formula, system, theory, remark, min E_seg vs. substitutional solute in bulk Al (E_seg < 0: segregation favored) [eV]
Si at a Σ = 13 (510)[001] symmetric tilt GB in face-centred cubic Al, 1.22 nm² per solute atom, r2SCAN, this method missed its lab check, -0.44